Calculated properties

Cu [Fm-3m], pair of substitutional Mg and Cl atoms on the Cu sublattice, 108 atoms in the defect-free supercell by RPBE on rescaled r²SCAN geometries (remark: not checked against measurements; only an order of magnitude, with no vibrational entropy) -> log10 of the equilibrium pairing constant (the pairs' concentration over the product of the lone atoms', all per host atom, in dilute solution at 100 °C) 4.1, log10 of the equilibrium pairing constant (the pairs' concentration over the product of the lone atoms', all per host atom, in dilute solution at 400 °C) 2.8
Al [Fm-3m], interstitial H paired with interstitial O, 108 atoms in the defect-free supercell by RPBE on rescaled r²SCAN geometries (remark: not checked against measurements; takes r2SCAN's k-mesh correction, which is too large for this functional; only an order of magnitude, with no vibrational entropy) -> log10 of the equilibrium pairing constant (the pairs' concentration over the product of the lone atoms', all per host atom, in dilute solution at 100 °C) 2.1, log10 of the equilibrium pairing constant (the pairs' concentration over the product of the lone atoms', all per host atom, in dilute solution at 400 °C) 1.6